First-principles data

Cs3(SeO4)2 (C2) was studied in DFT-r2SCAN, where its NV (300 K) equals 8.4e+20 per cm³, its VB1–VB2 splitting in the spin channel of the VBM equals 0.01 eV and its energy spacing ΔE between the α- and β-spin valence-band tops equals 0.08 eV.

Within r2SCAN+U, F12LiTl2V3 (R-3m) is found to have a NV (300 K) of 2e+20 per cm³ and a VB1–VB2 splitting in the spin channel of the VBM of 0.25 eV.

F3Mn (Pbam) was studied in r2SCAN+U, where its NV (300 K) equals 1.8e+20 per cm³, its VB1–VB2 splitting in the spin channel of the VBM equals 0.46 eV and its energy spacing ΔE between the α- and β-spin valence-band tops equals 2.34 eV.

Ca3Cr3O16P4 (P-1) was studied in r2SCAN+U, where its NV (300 K) equals 7e+20 per cm³, its VB1–VB2 splitting in the spin channel of the VBM equals 0.00 eV and its energy spacing ΔE between the α- and β-spin valence-band tops equals 0.32 eV.

Cu2Fe3O24P6V (P1) was studied in r2SCAN+U, where its NV (300 K) equals 3.2e+20 per cm³, its VB1–VB2 splitting in the spin channel of the VBM equals 0.47 eV and its energy spacing ΔE between the α- and β-spin valence-band tops equals 0.36 eV.

Within r2SCAN+rVV10, Rb2S8U3Zn (R3m) is found to have a NV (300 K) of 1.3e+21 per cm³, a VB1–VB2 splitting in the spin channel of the VBM of 0.00 eV and an energy spacing ΔE between the α- and β-spin valence-band tops of 1.66 eV.

Within r2SCAN+rVV10, Tl2Ce2MnSe6 (C2/m) is found to have a NV (300 K) of 2.4e+20 per cm³, a VB1–VB2 splitting in the spin channel of the VBM of 0.00 eV and an energy spacing ΔE between the α- and β-spin valence-band tops of 0.18 eV.

F12Mo3Rb2Tl (C2/m) was studied in r2SCAN+U, where its NV (300 K) equals 3.9e+20 per cm³, its VB1–VB2 splitting in the spin channel of the VBM equals 0.15 eV and its energy spacing ΔE between the α- and β-spin valence-band tops equals 0.21 eV.

Fe3Mn2NiO24P6 (P1) was studied in r2SCAN+U, where its NV (300 K) equals 2.3e+20 per cm³, its VB1–VB2 splitting in the spin channel of the VBM equals 0.06 eV and its energy spacing ΔE between the α- and β-spin valence-band tops equals 0.18 eV.

Within r2SCAN+U, Rb2KNiF6 (I4/mmm) is found to have a NV (300 K) of 5.7e+20 per cm³, a VB1–VB2 splitting in the spin channel of the VBM of 1.10 eV and an energy spacing ΔE between the α- and β-spin valence-band tops of 1.03 eV.

(H3O)Na3(UO2)2(SeO3)4·H2O (P-1) was studied in r2SCAN+rVV10, where its NV (300 K) equals 4.8e+20 per cm³ and its splitting of the top two valence bands equals 0.00 eV.

Within DFT-r2SCAN, Fr2RbCmF6 (Fm-3m) is found to have a NV (300 K) of 5.1e+21 per cm³, a VB1–VB2 splitting in the spin channel of the VBM of 0.00 eV and an energy spacing ΔE between the α- and β-spin valence-band tops of 2.73 eV.